Computed values

## trigonal BaSr$_{2}$MgSi$_{2}$O$_{8}$ (P$\bar{3}$m1), cell parameters taken from BaCa$_{2}$MgSi$_{2}$O$_{8}$
PBEsol results
lowest zone-centre optic mode frequency (negative when imaginary): 67.62 1/cm

## monoclinic PdGeTe$_{4}$ (P2/m)
r2SCAN+rVV10 results
lowest zone-centre optic mode frequency (negative when imaginary): 64.79 1/cm